Formula & Symmetry & System & Theory & Remark & Result \\
\hline
amorphous gallium-zinc oxide (1:5 Ga:Zn) & - & Zn atom (bonded to 5 O; 3.81 Å from the defect) at an O vacancy holding one H (charge -1; as H on metal; the missing O was bonded to 4 Zn; nearest metals Zn at 1.4 Å, Zn at 1.6 Å, Zn at 1.8 Å, Zn at 2.2 Å and Zn at 3.6 Å) & HSE06 on r²SCAN geometries & such values missed their lab check; a learned potential made the glass; metals trap two of the electrons, and in HSE06 such forms are almost never as stable as charge +1 & ⁶⁷Zn NQCC (C_Q) -12.8 MHz \\
monoclinic hafnium(IV) oxide & P2$_{1}$/c, #14 & Cu$_\text{i}$, charge 0, spin 1/2, about C1 symmetry, nucleus: Hf with 7 O at 2.08 to 2.26 Å and 1 Cu at 2.70 Å, 2.7 Å from the atom with the most spin & PBEsol on HSE06 geometries & this charge is never the stable one & local spin population from Voronoi analysis 0.092 electrons \\
bimolecular surface reaction of Al(CH₃)₂ and WBr₅ adsorbates to Al(CH₃)₂Br and WBr₄ adsorbates on the (110) face of tungsten & - & - & r²SCAN+rVV10//rev-vdW-DF2 & the same calculation in rev-vdW-DF2 missed its lab check; close to its periodic image, so may depend on the cell's size; only an estimate, as no saddle converged; a reactant or product has no intact minimum; the top lies below the separated reactants or products & reaction barrier referenced to the separately adsorbed reactants -0.32 eV \\
Pt$_{2}$Al & Pnma, #62 & r2SCAN structure, axes b < a < c & LAK + Boltzmann transport with a constant mean free path & the same calculation in r2SCAN missed its lab check & apparent carrier density 1/(e·abs(⟨R$_{H}$⟩)) at 295 K 5.17 ×10²² cm⁻³; 295 K Hall mobility per nm of MFP 0.772 cm²/(V s) \\
CH$_{3}$C(CH$_{3}$)C(CH$_{3}$)CH$_{3}$* decomposition to CH$_{3}$C(CH$_{2}$)C(CH$_{3}$)CH$_{3}$* + H* on RuAl(100) & - & - & non-spin-polarized r²SCAN+rVV10//rev-vdW-DF2 & the same calculation in rev-vdW-DF2 missed its lab check; these minima needn't be the lowest & forward reaction barrier relative to the local minimum directly before the TS 1.055 eV; reverse activation barrier from the local minimum immediately after the transition state 1.502 eV \\
elementary reaction TaNCl$_{2}$* + H* → TaNCl* + HCl* on ε-TaN(10$\bar{1}$1) with N termination & - & - & harmonic transition-state theory on rev-vdW-DF2 & this method missed its lab check on barriers; only an estimate, as no saddle converged; a reactant or product has no intact minimum & log10 of the site-normalized forward rate constant in s⁻¹ at unit coverages, 200 °C -29.8; log10 of the site-normalized forward rate constant in s⁻¹ at unit coverages, 300 °C -22.3; log10 of the site-normalized forward rate constant in s⁻¹ at unit coverages, 400 °C -17.1 \\
Si(100)-(2×1), with one H on each dimer atom & - & Mo atom (in Cl2HMoO; bonded to O, H and 2 Cl, and to Si of the surface) of reacted MoO2Cl2 (split into Cl2HMoO (with H from the slab, on Si) and O (on Si)), coverage 0.85 per nm² & PBEsol ΔSCF on r²SCAN+rVV10 geometries & its lab check passed, but had no case like this; its calibration, in a metal, may not carry over; other products may be lower; less sure, as electrons probably drifted into a level that the hole pulls down; functionals disagree widely; less sure for a transition metal in a compound & Mo 3d5/2 core ionization energy (relative to the vacuum level of the surface with no adsorbate, calibrated using one experimental peak) 234.44 eV \\
amorphous Ga$_{2}$O$_{3}$ & - & Ga atom (bonded to 5 O; 3.85 Å from the defect) at an O vacancy (charge 0; the missing O was bonded to 3 Ga; nearest metals Ga at 1.5 Å, Ga at 1.6 Å, Ga at 2.2 Å, Ga at 3.4 Å and Ga at 3.5 Å) & r²SCAN & not checked against measurements; a learned potential made the glass; with the core hole its sign may differ & Ga 1s binding energy shift in the initial-state approximation, relative to the Ga mean in the pristine film 0.79 eV; ΔE$_{B}$(Ga 1s, initial state) with respect to the same site in the defect-free cell -0.13 eV \\
CH$_{2}$CHCH$_{2}$ adsorbed on Si-terminated MnP-type RhSi(011) (axes b < a < c) & - & - & optB88-vdW//rev-vdW-DF2 & the same calculation in rev-vdW-DF2 missed its lab check & E$_{f}$ (vs. CH$_{4}$(g), H$_{2}$(g)) 2.11 eV \\
layered hexagonal AlN doped with 16.7 cat% In, held flat & - & clamped to the wurtzite phase's (0001) plane at -2% biaxial strain, one quasi-random Al40In8N48 cell & GGA-PBEsol & not checked against measurements & a 3.115 Å; c-axis length 4.893 Å \\
rutile-type TiO$_{2}$ with 5 Zr substituted for Ti per 8 formula units & - & one quasi-random cell, stress-free, space group Imm2, the ideal rutile cell's axes a ≤ b & r²SCAN+rVV10 & this method missed its lab check; the cell is polar, so this may be a frozen ferroelectric's response; undoped rutile TiO2 comes out much too soft & frequency of the a-polarised soft phonon 178 cm^-1; frequency of the soft mode polarized along b 178 cm^-1; soft-mode frequency ω$_{s}$ in the c direction 181 cm^-1; relative contribution of the soft mode to the lattice dielectric constant along a 0.42; Δε$_{soft}$/ε$_{ion}$ along b 0.42; fraction of the c-axis ionic permittivity due to the soft mode 0.22 \\
periclase (magnesium monoxide) & - & C$_\text{Mg}$, charge +2, C relaxed off the site, no free-carrier scattering, 1e20 defects/cm³ & PBEsol (partly with r²SCAN force constants) + T-matrix and Boltzmann transport & the same calculation in r2SCAN missed its lab check on dopants that give free carriers; the defect's scattering is probably a little low & κ$_{ph}$ at room temperature for a 20 nm phonon-boundary scattering length 14.3 W/(m·K); κ$_{ph}$ at room temperature for a 100 nm phonon-boundary scattering length 21.0 W/(m·K); κ$_{ph}$ at room temperature for a 1000 nm phonon-boundary scattering length 27.9 W/(m·K) \\